SiH2 adsorbed on bare α-Al2O3(0001), coverage 0.73 per nm², reacted: split into Si (on O) and 2 × H (on Al), 2 Si-H bonds opened / RPBE-D3//r2SCAN+rVV10 (remark: not checked against measurements; other products may be lower) / reactive adsorption energy relative to the gas-phase molecule (negative = exothermic) -3.28 eV
clean a-InGaZnO4, etch step *In + *OH + HBr(g) → *In-Br + H2O(g) (HBr turning OH into H2O, with its Br going to In; once the site has reacted with 1 HBr), 1.16 nm² supercell / HSE06-D3(BJ)//r2SCAN+rVV10 (remark: not checked against measurements; one patch of a glass that a learned potential made; the reference surface relaxed to a lower form) / E_a from the adsorbed state 0.42 eV / E_TS relative to the separated reactants -0.27 eV
gas-phase reaction MoH2Cp2 + Si(OSiH3)3 → MoHCp2 + SiH(OSiH3)3, second reactant: a molecular model of an E′ centre, which is a threefold Si with an unpaired electron; surface modeled: silica / ωB97M-V//ωB97X-D3(BJ) (remark: not checked against measurements) / reaction enthalpy ΔH_r (298 K) -139.3 kJ mol⁻¹ / ΔG of reaction at 100 °C and 1 bar -133.4 kJ mol⁻¹ / ΔG of reaction at 200 °C and 1 bar -132.3 kJ mol⁻¹ / ΔG of reaction at 300 °C and 1 bar -131.3 kJ mol⁻¹ / ΔG of reaction at 400 °C and 1 bar -130.3 kJ mol⁻¹
Ru(0001), with a quarter layer of O in hcp hollows (2×2), surface Ru atom (bonded to 9 Ru, and to Cl of the adsorbate; 1.2 Å below the adsorbate-free surface's top heavy atom; one of 4 alike) beside reacted Si2Cl6 (split into Cl4Si2 (on O and Ru) and 2 × Cl (on Ru)), coverage 0.99 per nm² / r2SCAN ΔSCF on r2SCAN+rVV10 geometries (remark: its lab check passed, but had no case like this; other products may be lower) / Ru 3d5/2 core-level binding energy relative to E_F (calibrated against one experimental peak) 279.65 eV / Ru 3d5/2 core-level shift with respect to the substrate line -0.35 eV / Ru 3d5/2 BE shift from the substrate line (initial-state part only) -0.30 eV / final-state component of the Ru 3d5/2 CLS (referenced to the substrate line) -0.05 eV
monoclinic ZrHfO4 in Pc, vacant O site (VO), polar orthorhombic phase, Hf and Zr in alternate (001) planes, charge +1, spin 1/2, on the O site with 1 Hf and 2 Zr at a mean 2.11 Å, about C1 symmetry, nucleus: Zr with 6 O at 2.01 to 2.25 Å, 3.94 Å from the atom with the most spin / DFT-HSE06 / C_Q(⁹¹Zr) -40.9 MHz / quadrupole asymmetry parameter 0.43 / integrated spin magnetization in the atom's Voronoi volume 0.153 electrons / N_s↑ − N_s↓ in the atom's PAW sphere 0.011 electrons / p-orbital spin population in the atom's PAW sphere 0.004 electrons / atomic d spin population ρ_d (PAW sphere) 0.046 electrons
α-quartz SiO2 in P3221, B on Si's site next to N on O's site, charge 0, spin 1, about C1 symmetry, nucleus: O with 1 B at 1.42 Å and 1 Si at 1.59 Å, 2.45 Å from the atom with the most spin / DFT-HSE06 (remark: the ground state is unsure; HSE06, which gave the structure, may spread the hole too far) / isotropic part of the ¹⁷O hyperfine tensor -0.79 MHz / ¹⁷O axial hyperfine parameter b with A∥ = a + 2b -3.04 MHz / C_Q(¹⁷O) -6.39 MHz / quadrupole asymmetry parameter 0.28 / integrated spin magnetization in the atom's Voronoi volume 0.033 electrons / N_s↑ − N_s↓ in the atom's PAW sphere 0.001 electrons
Al3O3N glass, reaction Al-N + H2O → Al-OH + H-N of one molecule with one Al-N bond, minimum over the sampled bonds of this type / r2SCAN+rVV10 (remark: this method missed its lab check on reaction energies; a learned potential made the glass; the search is unsure in glasses with a metal; the attacked bond doesn't fully break) / net reaction energy E_rxn (reference: molecule in vacuum and empty glass matrix, negative values favorable) -1.28 eV
Mo(110) bearing 8.0 terrace F per nm², etch step *MoOF + *F → MoOF2(g) (the Mo is an adatom, and takes F from the terrace), 1.12 nm² supercell / r2SCAN+rVV10 (remark: other bonds change too) / Bader atomic charge of the reacting fluorine atom in the transition-state structure -0.72 e
diamond cubic Si in Fd-3m, Pt substitutional (PtSi), q = +1, S = 1/2, no scattering by free electrons or holes / HSE06 (partly with r2SCAN force constants) + T-matrix and Boltzmann transport (remark: the same calculation in r2SCAN missed its lab check on dopants that give free carriers; leaves out scattering by the defect's spin or reorientation; rough, as it's largely extrapolated to long waves; rough, as its electronic state depends on the k-points) / κ_L at 300 K with 1 × 10²¹ defects/cm³ 10.2 W/mK
the gas-phase reaction GeMe3(O2CH) → GeMe3 + O2CH / ωB97M-V//PBE0-D3(BJ) (remark: not checked against measurements) / bond dissociation enthalpy, ΔH_298 445.8 kJ mol⁻¹ / G(products) − G(reactants) at 298 K and 1 bar 394 kJ mol⁻¹ / G(products) − G(reactants) at 500 K and 1 bar 357 kJ mol⁻¹ / G(products) − G(reactants) at 700 K and 1 bar 321 kJ mol⁻¹
the reaction SiH2F* → SiHF* + H* on Si-terminated NiSi2(111) / optB88-vdW//rev-vdW-DF2 (remark: not checked against measurements) / reaction energy for separately adsorbed reactants and products 0.08 eV
[Cu(C6H15NO3)(H2O)]⁺ in aqueous solution, roughly tetrahedral, singlet, ligand bound by 2 alcohol OH and 1 amine N, protonated at alcohol O and coordinated alcohol O ×2; ligand, in any protonation state: triethanolamine / ωB97M-V/SMD//B3LYP-D4 with no outer waters / Cu–N(amino) WBI 0.12 / lowest Wiberg bond order from Cu to the ligand's alcohol OH 0.08 / highest Wiberg bond order from Cu to the ligand's alcohol OH 0.09 / Wiberg index of the copper–water bond 0.15
one N atom replacing one O atom in amorphous In-Ga oxide (In:Ga atomic ratio 3:1), O site, first-shell In at 2.13, 2.21, 2.31 and 2.64 Å in the undefected cell / DFT-r2SCAN (remark: a learned potential made the glass; not checked against measurements, and a related check on crystals missed; a single hole may be bound too weakly; one site in one model) / (0/1+) CTL below the CBM 0.65 eV / (1-/0) CTL below the CBM -0.05 eV / (0/1+) CTL above the VBM 0.67 eV / (1-/0) CTL above the VBM 1.37 eV
AlMe2Cl adsorbed on Ge(100)-(2×1), with one OH and one H on each dimer, and every OH on the same side of the row, molecular adsorption, coverage 0.78 nm⁻² / HSE06-D3//r2SCAN+rVV10 (remark: not checked against measurements; counts from the monomer, though the vapour can be largely dimers) / binding energy to the surface (negative if bound) -1.94 eV
Rh(111) under a methylated silica monolayer that faces it with 2 methyl groups and 2 hydroxyl groups per Si8O12 cell, low-k dielectric model / DFT-r2SCAN (remark: not checked against measurements; an idealized interface; one of the cells came out magnetic) / adhesion energy 0.096 J m-2
interstitial Au in amorphous W4N, largest-void insertion with ionic relaxation, mean of the per-site values / PBEsol on r2SCAN geometries (remark: the same calculation in r2SCAN missed its lab check; a learned potential made the glass; some hops end in hardly any well; single hops understate the barrier to diffusion) / minimum migration energy for one hop 2.05 eV / E_sol at the saddle point of the easiest hop, referenced to bulk Au 3.11 eV
cubic Co in Fm-3m, isolated [100] nanowire with a diameter of 0.73 nm, made, 14 atoms per unit cell / r2SCAN on rescaled PBEsol geometries / largest atomic moment, m_max 2.03 μ_B / minimum local magnetic moment (negative if antiparallel to the largest) 1.80 μ_B / net magnetic moment per 14-atom cell (sum of atomic moments) 26.76 μ_B
H⁻ + Ga(AsH3)⁺ ion-pair channel of gas-phase GaH(AsH3) under electron impact / PBE0-D3(BJ)//ωB97X-D3(BJ) (remark: not checked against measurements) / E_th (thermochemical, 0 K) 7.54 eV
hexagonal Re in P63/mmc, four-layer ABC-stacked (cubic) inclusion on (0001), for the pair of bounding faces / PBEsol on r2SCAN geometries (remark: not checked against measurements) / planar fault energy 521 mJ/m²
an O vacancy in amorphous In-Ga-Zn oxide (In:Ga:Zn = 2:1:1), mean over sites, Fermi level at the conduction band minimum, against ½O2 / DFT-r2SCAN (remark: a learned potential made the glass; not checked against measurements) / E_form, charge state +2 2.75 eV
clean (10-10)-oriented AlN surface, reaction GaH(g) → GaH* (adsorption of a growth species), 1.23 nm² supercell / HSE06-D3(BJ)//r2SCAN+rVV10 (remark: not checked against measurements) / energy change on adsorption ΔE -2.56 eV
Ti-substituted Pca2₁ HfO2, 6.25% of cation sites, single-domain (111) epitaxial film at -1% in-plane biaxial strain, single Hf30Ti2O64 SQS, 1 ∥ long axis, 3 ∥ polarization defined relative to the fluorite phase / DFT (LDA) (remark: not checked against measurements) / piezoelectric constant e33 -1.65 C/m2 / piezoelectric constant e31 -1.29 C/m2 / piezoelectric constant e32 -1.50 C/m2 / piezoelectric constant e15 -0.19 C/m2 / piezoelectric constant e24 0.77 C/m2
monolayer puckered GeS (free-standing) containing P_S / dielectric-dependent range-separated hybrid r2SCAN (remark: such values missed their lab check) / (0/1+) CTL above the VBM 0.64 eV / (0/1+) CTL below the CBM 2.82 eV / charge-state transition energy E(+1/0) on the absolute vacuum scale -5.50 eV / (1-/0) CTL above the VBM 1.57 eV / (1-/0) CTL below the CBM 1.89 eV / charge-state transition energy E(0/-1) on the absolute vacuum scale -4.57 eV
2H-WS2 (space group P63/mmc) with V replacing 4.17% of the W atoms (7.7×10²⁰ cm⁻³), layered bulk, neutral dopants in a periodic supercell, undoped r2SCAN+rVV10 lattice parameters, without SOC / HSE06 on r2SCAN+rVV10 geometries (remark: this method missed its lab check) / computed energy gap change of the dopant-free host with an equal number of holes in a homogeneous neutralizing background -0.039 eV / m*_opt (undoped host + jellium, same hole concentration) 0.720 m0 / unscreened free-carrier plasma energy of the dopant-free host under p-type jellium doping to the same carrier concentration 1.21 eV
ordered inverse spinel SnZn2O4 in P4122, K interstitial (K_i) / DFT-r2SCAN / net atomic charge of K from Bader analysis, defect charge state +1 0.76 e
Ga2Cl4H2 as a crystalline solid, molecular crystal, sp. gr. C2/c, Z(primitive) = 2 / PBE0-D4//rev-vdW-DF2 (remark: the same calculation in rev-vdW-DF2 missed its lab check on differences between like compounds; melting and decomposition are ignored; a very soft mode may overstate the entropy and pressure) / log10 vapour pressure (Pa) at -25 °C -4.2 / log10 vapour pressure (Pa) at 25 °C -0.9 / log10 vapour pressure (Pa) at 75 °C 1.4 / sublimation temperature T_sub at a vapour pressure of 1 mmHg 367 K
gas-phase DI process e⁻ + Lu(OH)2 → 2e⁻ + Lu(OH)⁺ + OH / B2GP-PLYP-D3(BJ)//ωB97X-D3(BJ) (remark: not checked against measurements) / E_th (thermochemical, 0 K) 11.06 eV
bare W(110) versus amorphous Si3N4 with 4.3 NH2 and 4.3 NH per nm², initial uptake of bis(tert-butylimido)bis(dimethylamido)molybdenum after the inhibitor (dimethylamino)trimethylsilane (100 Pa; a layer with a one-molecule gap in each cell wherever it stays), p_precursor = 10 Pa / transition-state theory on r2SCAN+rVV10 (no better than guessing on published processes) (remark: this method missed its lab check on sticking probabilities; first steps on ideal surfaces, not a film's selectivity; one patch of a glass that a learned potential made; the slab has a lower form; this approach missed its lab check on selectivity; uptake on W(110) may be too high) / lg of the substrate-to-substrate uptake rate ratio, W(110) divided by Si3N4, T = 150 °C 4.6 / lg of the substrate-to-substrate uptake rate ratio, W(110) divided by Si3N4, T = 250 °C 5.5 / lg of the substrate-to-substrate uptake rate ratio, W(110) divided by Si3N4, T = 350 °C 6.0
dicobalt hexacarbonyl tert-butylacetylene adsorbed on bare Ir(111), molecular adsorption, coverage 0.63 nm⁻² / rev-vdW-DF2 (remark: at best metastable, as a reacted form is lower in r2SCAN+rVV10) / closest bonding distance of adsorbate C to surface Ir 2.06 Å
the reaction Ni(CO)4* + O* → Ni(CO)3* + CO2* on Ni(111) / r2SCAN+rVV10//rev-vdW-DF2 (remark: the same calculation in rev-vdW-DF2 missed its lab check; the barrier may be far too high, as the path may not begin at the reactant's lowest pose; only an estimate, as no saddle converged; a reactant or product has no intact minimum) / activation energy relative to the separately adsorbed reactants 1.06 eV
cubic AlRu in Pm-3m, disorder due to antisite defects, chemical long-range order 0.75 on a scale from 0 for random to 1 for ordered, stationary atoms, mean over directions / r2SCAN + Kubo-Greenwood on PBEsol geometries (remark: not checked against measurements; run without spin, though such a defect may be magnetic) / ρ_0 168 uOhm cm
Ti substituting for Si at the (101) twin boundary in C54 TiSi2, most stable site, one antisite atom per 0.80 nm², with a the shortest axis and c the longest / DFT-r2SCAN / nearest-neighbor Ti-Si distance from the antisite atom 2.52 Å / nearest-neighbour Ti-Ti distance of the antisite atom 2.67 Å / AIM charge of the Ti antisite 0.96 e / m_Ti,antisite (Hirshfeld) 0.00 μ_B / Voronoi polyhedron volume, Ti antisite 14.5 Å³